First-principles data

## InLu$_2$Se (space group R$\bar{3}$m, #166), in the Sc$_2$InSe lattice
HSE06 hybrid DFT results
calculated E$_{gap}$: 0.00 eV

## infinite-layer CuCaO$_2$, +1.6% (110) biaxial strain
HSE06 hybrid DFT results
calculated E$_{gap}$: 0.00 eV
measured: unstrained CuCaO2 (P4/mmm): band gap = 1.5 eV